Calculated properties

ZrThSe₆ (Pm, monoclinic), (001) surface plane
functional: r2SCAN+rVV10
surface energy: 0.16 J/m2

Sn₅TeS₄ (Pnma, orthorhombic), (051) surface plane
functional: DFT (r2SCAN)
remark: perhaps lowered by a distortion
surface energy: 0.20 J/m2

CoMnSi₄ (Cmce, orthorhombic), (101) surface plane, ISPIN = 1
functional: DFT (r2SCAN)
surface energy: 1.84 J/m2

Rb₂BrCl₅ (Pmc2₁, orthorhombic), (110) surface plane
functional: r2SCAN+rVV10
surface energy: 0.21 J/m2

Cd₂Hg (P6₃/mmc, hexagonal), (101̄1) surface plane
functional: r2SCAN+rVV10
surface energy: 0.61 J/m2

CdHg₃O₄ (I4̄2m, tetragonal), (101) surface plane
functional: DFT (r2SCAN)
surface energy: 0.42 J/m2

RhRe₂B (Cmcm, orthorhombic), (021) surface plane
functional: DFT (r2SCAN)
surface energy: 2.85 J/m2

Y2MgAg6 (I4/mmm), (112) surface
functional: DFT (r2SCAN)
surface energy: 0.99 J/m2